Simulation summary

ordered RuAl2.25In0.75 [P2/m] by PET-OMAD-S (machine-learned potential) → bulk modulus B_0 109 GPa
In2GaAlSe4 [C2] by PET-MAD-S 1.6 (machine-learned potential) → ΔH_f -0.63 eV/atom
ScPd2 [Fddd] by DFT (PBEsol) (remark: without LO-TO splitting) → ω_max(Γ) 233 cm-1
MgLaCuAu [R3m] by DFT (r2SCAN) → basal-plane resistivity due to electron-phonon scattering at room temperature 20.21 μΩ·cm, phonon resistivity ρ_ph parallel to c at room temperature 54.14 μΩ·cm, electron-phonon coupling strength λ 0.514, average distance an electron travels between collisions at room temperature 5.208 nm